Computed values

We ran ωB97M-V/C-PCM//B3LYP-D4 with no outer waters and a literature proton hydration energy on H⁺ release from [In(H2O)6]³⁺ to form [In(OH)(H2O)5]²⁺ in aqueous solution (remark: the same calculation in ωB97M-V/SMD missed its lab check) and found that its pKa at 25 °C is -9.0.

We ran r2SCAN-D4/SMD//B3LYP-D4 with 12 explicit outer waters on the aqueous equilibrium [VF(H2O)5]²⁺ ⇌ [VF(OH)(H2O)4]⁺ + H⁺ (remark: the same calculation in ωB97M-V/SMD missed its lab check; the method's mean absolute error on like measurements is 2.6 log units) and found that its pKa at 25 °C is -0.4.

When [SiF3(OH)(H2O)2] = [SiF3(OH)2]⁻ + H2O + H⁺ in water is calculated with ωB97M-V/SMD//B3LYP-D4 with 12 explicit outer waters (remark: this method missed its lab check; the method's mean absolute error on like measurements is 1.6 log units), the pKa at 25 °C is 0.6 and the standard Gibbs energy of reaction at 25 °C is 3.5 kJ/mol.

We ran PBE0-D3(BJ)/SMD//B3LYP-D4 with no outer waters and a literature proton hydration energy on the aqueous equilibrium N2H5⁺ ⇌ N2H4 + H⁺ (ligand, in any protonation state: hydrazine) (remark: the same calculation in ωB97M-V/SMD missed its lab check; the method's mean absolute error on like measurements is 3.8 log units) and found that its pKa at 25 °C is 8.3.

We ran ωB97M-V/SMD//B3LYP-D4 with no outer waters and a literature proton hydration energy on the acid dissociation [AlF(H2O)5]²⁺ ⇌ [AlF(OH)(H2O)4]⁺ + H⁺ in water (remark: this method missed its lab check; the method's mean absolute error on like measurements is 4.1 log units) and found that its pKa at 25 °C is -1.2 and its standard Gibbs energy of reaction at 25 °C is -7.0 kJ/mol.

When the reaction [VO(C6H5O2)(OH)(H2O)2]⁺ ⇌ [VO(C6H5O2)(OH)2] + H2O + H⁺ in aqueous solution (ligand, in any protonation state: catecholate) is calculated with DLPNO-CCSD(T)/CBS//B3LYP-D4 plus ωB97M-V/SMD solvation with no outer waters and a literature proton hydration energy (remark: the same calculation in ωB97M-V/SMD missed its lab check; the method's mean absolute error on like measurements is 4.4 log units), the pKa at 25 °C is -4.7.

We ran ωB97M-V/SMD//B3LYP-D4 with no outer waters and a literature proton hydration energy on the formation of the [WO2(HPO4)(OH)(H2O)2]⁻ anion by H⁺ release from aqueous [WO2(H2PO4)(OH)(H2O)2] (ligand, in any protonation state: phosphate) (remark: this method missed its lab check; the method's mean absolute error on like measurements is 4.1 log units) and found that its pKa at 25 °C is -1.9 and its standard Gibbs energy of reaction at 25 °C is -10.6 kJ/mol.

We ran r2SCAN-D4/SMD//B3LYP-D4 with no outer waters and a literature proton hydration energy on the loss of H⁺ from the monoanion C6H8NO6⁻ to form the dianion C6H7NO6²⁻ in water (ligand, in any protonation state: nitrilotriacetate) (remark: the same calculation in ωB97M-V/SMD missed its lab check; the method's mean absolute error on like measurements is 3.4 log units) and found that its pKa at 25 °C is 4.0.

When the acid dissociation [Ga(HO2)(H2O)5]²⁺ ⇌ [Ga(HO2)(OH)(H2O)4]⁺ + H⁺ in water (ligand, in any protonation state: peroxide) is calculated with PBE0-D3(BJ)/SMD//B3LYP-D4 with 12 explicit outer waters (remark: the same calculation in ωB97M-V/SMD missed its lab check; the method's mean absolute error on like measurements is 2.2 log units), the pKa at 25 °C is 4.6.

We ran ωB97M-V/SMD//B3LYP-D4 with no outer waters and a literature proton hydration energy on the acid dissociation [Pb(NH2OH)(H2O)5]²⁺ ⇌ [Pb(NH2OH)(OH)(H2O)4]⁺ + H⁺ in water (ligand, in any protonation state: hydroxylamine) (remark: this method missed its lab check; the method's mean absolute error on like measurements is 4.1 log units) and found that its pKa at 25 °C is 5.6 and its standard Gibbs energy of reaction at 25 °C is 32.1 kJ/mol.

When the formation of the [ZrCl3(OH)2(H2O)]⁻ anion by H⁺ release from aqueous [ZrCl3(OH)(H2O)2] is calculated with ωB97M-V/SMD//B3LYP-D4 with 12 explicit outer waters plus a DLPNO-CCSD(T) correction found without them (remark: the same calculation in ωB97M-V/SMD missed its lab check; the method's mean absolute error on like measurements is 1.9 log units), the pKa at 25 °C is 4.9.

When the reaction [Pd(OH)3(H2O)3]⁺(aq) ⇌ [Pd(OH)4(H2O)2](aq) + H⁺(aq) is calculated with LC-ωPBE-D3(BJ)/SMD//B3LYP-D4 with no outer waters and a literature proton hydration energy (remark: the same calculation in ωB97M-V/SMD missed its lab check; the method's mean absolute error on like measurements is 4.1 log units), the pKa at 25 °C is 3.5.

When the aqueous equilibrium CH4N5⁺ ⇌ CH3N5 + H⁺ (ligand, in any protonation state: 5-aminotetrazolate) is calculated with PBE0-D3(BJ)/SMD//B3LYP-D4 with no outer waters and a literature proton hydration energy (remark: the same calculation in ωB97M-V/SMD missed its lab check; the method's mean absolute error on like measurements is 3.8 log units), the pKa at 25 °C is -0.6.

We ran PBE0-D3(BJ)/SMD//B3LYP-D4 with 12 explicit outer waters on [Ta(C6H6O7)(OH)3(H2O)] = [Ta(C6H5O7)(OH)3]⁻ + H2O + H⁺ in water (ligand, in any protonation state: citrate) (remark: the same calculation in ωB97M-V/SMD missed its lab check; the method's mean absolute error on like measurements is 2.2 log units) and found that its pKa at 25 °C is -4.0.

When the acid dissociation [Fe(H2O)6]²⁺ ⇌ [Fe(OH)(H2O)5]⁺ + H⁺ in water is calculated with PBE0-D3(BJ)/SMD//B3LYP-D4 with 12 explicit outer waters (remark: the same calculation in ωB97M-V/SMD missed its lab check; the method's mean absolute error on like measurements is 2.2 log units), the pKa at 25 °C is 5.7.

When H⁺ release from [Ga(C2H8N2)(H2O)4]³⁺ to form [Ga(C2H8N2)(OH)(H2O)3]²⁺ in aqueous solution (ligand, in any protonation state: ethylenediamine) is calculated with ωB97M-V/C-PCM//B3LYP-D4 with no outer waters and a literature proton hydration energy (remark: the same calculation in ωB97M-V/SMD missed its lab check), the pKa at 25 °C is -8.8.

When the reaction [Cr(HO2)2(H2O)4]⁺(aq) ⇌ [Cr(HO2)2(OH)(H2O)3](aq) + H⁺(aq) (ligand, in any protonation state: peroxide) is calculated with ωB97M-V/C-PCM//B3LYP-D4 with no outer waters and a literature proton hydration energy (remark: the same calculation in ωB97M-V/SMD missed its lab check), the pKa at 25 °C is 2.0.

We ran r2SCAN-D4/SMD//B3LYP-D4 with 12 explicit outer waters on [SnCl2(H2O)2] = [SnCl2(OH)]⁻ + H2O + H⁺ in water (remark: the same calculation in ωB97M-V/SMD missed its lab check; the method's mean absolute error on like measurements is 2.6 log units) and found that its pKa at 25 °C is -1.3.

We ran ωB97M-V/SMD//B3LYP-D4 with 12 explicit outer waters on the aqueous equilibrium [Ce(C2HO4)(H2O)7]²⁺ ⇌ [Ce(C2O4)(H2O)6]⁺ + H2O + H⁺ (ligand, in any protonation state: oxalate) (remark: this method missed its lab check; the method's mean absolute error on like measurements is 1.6 log units) and found that its pKa at 25 °C is 2.1 and its standard Gibbs energy of reaction at 25 °C is 12.2 kJ/mol.

When the ionization equilibrium [Cu(C2O4)(H2O)]⁻ ⇌ H⁺ + [Cu(C2O4)(OH)]²⁻ in water (ligand, in any protonation state: oxalate) is calculated with PBE0-D3(BJ)/SMD//B3LYP-D4 with 12 explicit outer waters (remark: the same calculation in ωB97M-V/SMD missed its lab check; the method's mean absolute error on like measurements is 2.2 log units), the pKa at 25 °C is 9.1.

We ran LC-ωPBE-D3(BJ)/SMD//B3LYP-D4 with no outer waters and a literature proton hydration energy on the reaction [Ga(C3H3O4)(H2O)5]²⁺ ⇌ [Ga(C3H2O4)(H2O)4]⁺ + H2O + H⁺ in aqueous solution (ligand, in any protonation state: malonate) (remark: the same calculation in ωB97M-V/SMD missed its lab check; the method's mean absolute error on like measurements is 4.1 log units) and found that its pKa at 25 °C is -3.5.

We ran PBE0-D3(BJ)/SMD//B3LYP-D4 with 12 explicit outer waters on the ionization equilibrium [Zr(OH)5(H2O)]⁻ ⇌ H⁺ + [Zr(OH)6]²⁻ in water (remark: the same calculation in ωB97M-V/SMD missed its lab check; the method's mean absolute error on like measurements is 2.2 log units) and found that its pKa at 25 °C is 9.2.

When the aqueous equilibrium [La(OH)3(H2O)5] ⇌ [La(OH)4(H2O)2]⁻ + 2 H2O + H⁺ is calculated with r2SCAN-D4/SMD//B3LYP-D4 with 12 explicit outer waters (remark: the same calculation in ωB97M-V/SMD missed its lab check; the method's mean absolute error on like measurements is 2.6 log units), the pKa at 25 °C is 12.3.

When the acid dissociation [TiO(H2O)5]²⁺ ⇌ [Ti(OH)3(H2O)3]⁺ + H⁺ in water is calculated with DLPNO-CCSD(T)/CBS//B3LYP-D4 plus ωB97M-V/SMD solvation with no outer waters and a literature proton hydration energy (remark: the same calculation in ωB97M-V/SMD missed its lab check; the method's mean absolute error on like measurements is 4.4 log units), the pKa at 25 °C is 6.0.